* F atom elimination from WF$_3$Cl upon gas-phase electron capture to leave the WF$_2$Cl⁻ anion: r²SCAN-D4//ωB97X-D3(BJ) (remark: not checked against measurements; a ground state's spin is unsure) thermochemical reaction threshold ΔE(0 K) 4.12 eV
* gas-phase reaction Ru(tBu-amd)2(CO)2 + NH3 → Ru(NH2)(tBu-amd)(CO)2 + HtBu-amd, tBu-amd: N,N'-di-tert-butylacetamidinato: transition-state theory on r²SCAN-D4//PBE0-D3(BJ) (remark: not checked against measurements; the saddle lies below the separated products; the barrier from the reactants' complex may be much higher) base-10 logarithm of the per-molecule reaction rate in s⁻¹ at 200 °C and p(co-reactant) = 100 Pa -4.9, base-10 logarithm of the per-molecule reaction rate in s⁻¹ at 300 °C and p(co-reactant) = 100 Pa -3.8, base-10 logarithm of the per-molecule reaction rate in s⁻¹ at 400 °C and p(co-reactant) = 100 Pa -2.9
* aqueous [Cu(C3H2O4)2(H2O)]²⁻, square pyramidal, doublet, ligand bound by 4 carboxyl O; ligand, in any protonation state: malonate: ωB97M-V/SMD//B3LYP-D4 with no outer waters HOMO level -9.430 eV, E(LUMO) (may correspond to a diffuse state) 0.086 eV, solvation free energy (continuum model) -758.0 kJ/mol, dipole moment μ about the centre of mass 2.07 D
* Mo(O)HCl⁻(g) → MoHCl⁻(g) + O(g): ωB97M-V//ωB97X-D3(BJ) (remark: not checked against measurements) dissociation energy at 0 K 6.57 eV